| formula | space group | functional | result |
|---|---|---|---|
| Cu6Ni6Sr | #71 | r2SCAN | minimum Ni–Ni interatomic distance 2.35 Å; minimum Cu–Cu interatomic distance 2.39 Å; shortest Ni–Cu distance 2.41 Å; shortest Sr–Cu distance 2.97 Å |
| Ge2La6Sn | #71 | r2SCAN | Sn 5p electron count per atom (filled states) 2.9; occupied Sn 5p band centre relative to E_F -1.72 eV; Ge 4s electron count per atom (filled states) 1.3; occupied Ge 4s band centre relative to E_F -8.11 eV; Ge 4p electron count per atom (filled states) 2.8; occupied Ge 4p band centre relative to E_F -2.07 eV |
| RbBaTaO4 | P21/m | r²SCAN+rVV10 shifted to the HSE06 gap | refractive index in the long-wavelength limit 1.63; clamped-ion dielectric permittivity ε(∞) 2.65; real refractive index (589 nm) 1.65; static electronic birefringence 0.041; birefringence Δn at 589 nm 0.044; Abbe coefficient 45 |
| In2IrPt2Sc5 | #127 | r2SCAN | unscreened Drude plasma energy 2.82 eV; unscreened plasma energy (minimum over polarisation directions) 2.75 eV; energy of the lowest plasmon mode 12.55 eV; plasmonic figure of merit −ε′/ε″ at 633 nm 0.07; solar energy absorption of an opaque layer 41 %; visible light transmission (VLT) through a 10 nm film 23 % |
| Ga2MgRh2Zn2 | #166 | r2SCAN | mean interband ε″ (800–2500 nm) 23 |
| YTaIr2Al | I-4m2 | r2SCAN | mean atoms-in-molecules (AIM) charge on Y 1.82 e; mean atoms-in-molecules (AIM) charge on Ta 1.27 e; mean atoms-in-molecules (AIM) charge on Ir -2.51 e; mean atoms-in-molecules (AIM) charge on Al 1.93 e |
| CaO3Sr2 | #70 | HSE06 | theoretical electronic band gap 4.89 eV |
| Al3IrZr3 | #63 | r2SCAN | volume per atom 18.6 Å^3/atom |
| Cl6LiRuTl | #149 | r²SCAN+rVV10 | E_f -1.17 eV per atom |
| Cu2GdO4Sc | #164 | r²SCAN shifted to the HSE06 gap | refractive index in the long-wavelength limit 2.15; clamped-ion dielectric permittivity ε(∞) 4.63; real refractive index (589 nm) 2.25; static electronic birefringence 0.141; birefringence Δn at 589 nm 0.181; Abbe coefficient 15 |
| SrAl4O7 | Pmn21 | r2SCAN | mean atoms-in-molecules (AIM) charge on Sr 1.71 e; mean atoms-in-molecules (AIM) charge on Al 2.56 e; mean atoms-in-molecules (AIM) charge on O -1.71 e |
| F4HK5 | #12 | r2SCAN | average electron effective mass 0.89 m_0 |
| Ga2Te2Y7 | #44 | r2SCAN | average Bader volume of Y 21.2 Å^3; average Bader volume of Ga 38.1 Å^3; average Bader volume of Te 41.6 Å^3 |
| Zr4Rh3Ge | Pm | r2SCAN | Ge 4p electron count per atom (filled states) 3.1; occupied Ge 4p band centre relative to E_F -3.09 eV |
| Fe2CoPt3 | Cmmm | r2SCAN | V_zz at the Co nucleus -3.73 ×10²¹ V/m²; EFG asymmetry parameter η at the Co site 0.92; magnitude of the Co quadrupole coupling constant 37.9 MHz; highest-frequency Co NQR line 7.37 MHz |
| CdCl8PbSr2 | #10 | r²SCAN shifted to the HSE06 gap + spin-orbit coupling | threshold energy for direct absorption of 1 per micrometer 4.50 eV; theoretical offset of the absorption onset above the band gap 0.19 eV; threshold energy for direct absorption of 10 per micrometer 4.57 eV; coefficient of direct absorption for 589 nm light 0.00 per μm; η_max of an ideal 0.5 μm thick solar cell (direct transitions only) 0.0 % |